DFT results

Within r2SCAN+rVV10, the etch step *YF2 + HF(g) → *YF2-F + H (on 1 O) (HF splitting its H-F bond) on fluorinated Ia-3 Y₂O₃(111) carrying 9.3 F per square nanometre (initial-state d(Y–O) = 2.20, 2.22, 2.28, 2.33 Å, d(Y–F) = 2.29, 2.38 Å, 1.94 nm² surface cell) (remark: the surface has many forms, and lower ones may exist; charges from the smooth valence density) is found to have a q_Bader summed over the atoms from the gas (adsorbed product state) of -0.11 e.
Vacancy-assisted Mo migration in ScAl (#221) (starting from Mo_Sc + V_Sc, lowest-energy pair with Mo moved to the Al site) was studied in RPBE on r2SCAN geometries (remark: the same calculation in r2SCAN missed its lab check; the whole cell distorts, so it may depend on the cell's size), where its diffusion activation energy at constant vacancy concentration equals 1.17 eV.
Interstitial Ru in rhombohedral LaAlO₃ (#167) was studied in r2SCAN, where its Bader charge on Ru for defect charge state q = +6 equals 1.81 e, its Bader charge on Ru for defect charge state q = +5 equals 1.70 e, its Bader charge on Ru for defect charge state q = +4 equals 1.53 e, its Bader charge on Ru for defect charge state q = +3 equals 1.32 e, its Bader charge on Ru for defect charge state q = +2 equals 1.03 e and its Bader charge on Ru for defect charge state q = +1 equals 0.71 e.
Within optB88-vdW//rev-vdW-DF2, the reaction Ru(C2H5)Cp(CO)2* + H* → RuCp(CO)2* + C2H6* on Ru(10-11) (remark: this method puts whole depositions too far uphill) is found to have a reaction energy for separately adsorbed reactants and products of -0.90 eV.
The ligand transfer F* + AlH(CH3)2 → H* + AlF(CH3)2, which hands H to a top Al atom (originally bonded to 4 F and 2 O) on amorphous AlOF (a-AlOF) (1.39 nm² supercell) was studied in rev-vdW-DF2//r2SCAN+rVV10 (remark: not checked against measurements; one site of one small amorphous model; the ligand ends on another atom; the starting site has a lower form), where its reaction energy from the separated reactants to the separated products equals 0.07 eV and its E_des(product) equals 1.50 eV.
The reaction H* → H(g) (desorption of a radical) at a surface N atom on hydrogen-covered InN(0001̄) (75% H coverage of the top-layer atoms, lateral cell area 1.30 nm²) was studied in r2SCAN+rVV10, where its initial-state length of the breaking N–H bond equals 1.02 Å.
A vacancy of Te next to interstitial H in zinc-blende CdTe (F-43m) (charge -1, C2v symmetry, local vibrational mode: the 2nd highest of 3, a bend or wag of H across its bonds to Cd and Cd) was studied in PBEsol at r2SCAN's lattice (remark: the cell may be too small), where its harmonic frequency calculated in the 64-atom host supercell with one k-point equals 541 cm⁻¹.
the gas-phase silylation ReF6 + SiHCl3 → Re(SiCl3)F5 + HF was studied in ωB97X-D3(BJ), where its Re–F bond distance (reacting bond, first reactant) equals 1.82 Å, its Re-F Mayer BO (reacting bond, reactant 1) equals 1.07, its Hirshfeld atomic charge on rhenium in reactant 1 equals 0.92 e, its reacting H-Si bond distance in reactant 2 equals 1.47 Å and its H-Si Mayer BO (reacting bond, reactant 2) equals 0.94.